Computed values

rhombohedral ordered Ga0.8Al0.2P0.6As0.4 (11-20) in R3m, no. 160, 7.8 Å film by TM (remark: doubtful: it includes the strain energy of another functional's geometry) → surface energy per unit area 0.81 J m-2
rhombohedral GaZn8Ni6 (10-11) in R-3, no. 148, 11.1 Å film by SOGGA (remark: doubtful: it includes the strain energy of another functional's geometry) → surface energy per unit area 1.66 J m-2
monoclinic InAu4Pd (100) in C2/m, no. 12, 4.3 Å film by PET-MAD-S 1.6 (machine-learned potential) → surface energy per unit area 1.09 J m-2
Hf2Ge in I4/mcm, (100) surface, 9.8 Å film by SevenNet-l3i5 (machine-learned potential) → surface energy per unit area 2.07 J m-2
rhombohedral ordered In0.5Ga0.5O (11-20) in R-3m, no. 166, 9.0 Å film by PBEsol+D3(BJ) (remark: doubtful: it includes the strain energy of another functional's geometry) → surface energy per unit area 1.63 J m-2
tetragonal Ni2Fe3Mn (110) in P4mm, no. 99, 6.0 Å film by HSE12s (remark: doubtful: it includes the strain energy of another functional's geometry) → surface energy per unit area 1.57 J m-2
tetragonal AlGa2Ta (100) in I4/mmm, no. 139, 15.2 Å film by r²SCAN → surface energy per unit area 1.73 J m-2
orthorhombic MnNbTaB4 (010) in Imm2, no. 44, 8.0 Å film by HSE (remark: doubtful: it includes the strain energy of another functional's geometry) → surface energy per unit area 3.71 J m-2
cubic RhMoTaTi (110) in F-43m, no. 216, 4.4 Å film by r²SCAN → surface energy per unit area 2.55 J m-2
tetragonal Ga2PdSc3 (101) in P4/mmm, no. 123, 12.6 Å film by MS0 (remark: doubtful: it includes the strain energy of another functional's geometry) → surface energy per unit area 1.62 J m-2
hexagonal CuPdBa2P2 (11-20) in P-6m2, no. 187, 8.3 Å film by r²SCAN → surface energy per unit area 0.82 J m-2
CaYSeS in R3m, (11-20) surface, 9.9 Å film by MACE-MPA-0 (machine-learned potential) → surface energy per unit area 0.79 J m-2
monoclinic LuH2O2Cl (010) in P21/m, no. 11, 3.5 Å film by optB88-vdW (remark: doubtful: it includes the strain energy of another functional's geometry) → surface energy per unit area 0.52 J m-2
tetragonal Pt2CoCr (100) in I4/mmm, no. 139, 5.6 Å film by GGA-PBEsol (remark: not the ground state) → surface energy per unit area 2.72 J m-2
monoclinic HgRbBr3 (110) in C2/m, no. 12, 8.3 Å film by r²SCAN → surface energy per unit area 0.10 J m-2
orthorhombic GaHg2CsSe4 (010) in I222, no. 23, 12.4 Å film by LDA (remark: doubtful: it includes the strain energy of another functional's geometry) → surface energy per unit area 0.23 J m-2
orthorhombic SnNiSb (100) in Pmn21, no. 31, 10.3 Å film by MACE-MPA-0 (machine-learned potential) → surface energy per unit area 0.73 J m-2
cubic RhTiAs (110) in F-43m, no. 216, 4.1 Å film by SevenNet-0 (machine-learned potential) → surface energy per unit area 1.23 J m-2
CaCuO2 in Cmmm, (110) surface, 8.1 Å film by HSE (remark: doubtful: it includes the strain energy of another functional's geometry) → surface energy per unit area 1.28 J m-2
monoclinic LaAsP (010) in P21/c, no. 14, 13.4 Å film by HSEsol+SOC (remark: doubtful: it includes the strain energy of another functional's geometry) → surface energy per unit area 0.90 J m-2
RhTeS2 in R-3m, (11-20) surface, 3.5 Å film by GGA-PBEsol → surface energy per unit area 0.54 J m-2
tetragonal NiRh2Ta (100) in I4/mmm, no. 139, 3.9 Å film by AM05 → surface energy per unit area 2.85 J m-2
MnFeB2 in Amm2, (010) surface, 5.8 Å film by GGA-PBEsol → surface energy per unit area 3.72 J m-2
hexagonal CdO (0001) in P63/m, no. 176, 7.4 Å film by r²SCAN → surface energy per unit area 0.72 J m-2 [expt.: CdO (Fm-3m): mean surface energy = 0.5 J/m² (rough surface enthalpy from heat of dissolution of powder, heat of solution calorimetry)]